Simulation summary

B2AsSb (R3m) (under biaxial strain of +4.5% in the (11-20) plane) was studied in DFT-PBEsol, where its εzz (z normal to the (11-20) plane) equals -1.196 %. cubic CsGeBr3 was studied in LDA (VWN), where its average electron effective mass equals 0.08 m_e. Within DFT-r2SCAN, C15 HfW2 (Fd-3m) is found to have a bulk resistivity at room temperature of 10.6 uOhm cm. Within rSCAN, PtCuAl4 (I422) (remark: doubtful: it includes the strain energy of another functional's geometry) is found to have a ΔEf of -0.45 eV per atom.